Calculated properties

Q: What does r²SCAN+rVV10 give for TlCdF3 (No. 129)?
A: The total magnetic moment per atom is 0.00 μB/atom.

Q: What does DFT (r2SCAN) give for the LaIn3 (100) surface (No. 221)?
A: The surface energy σ is 0.81 J m-2.

Task: estimate the DFT (r2SCAN) result for PdPtAg (No. 164).
Answer: calculated band-gap energy 0.00 eV

Task: estimate the r²SCAN+U result for NiTi11O24 (Cmmm).
Answer: formation energy -3.05 eV atom⁻¹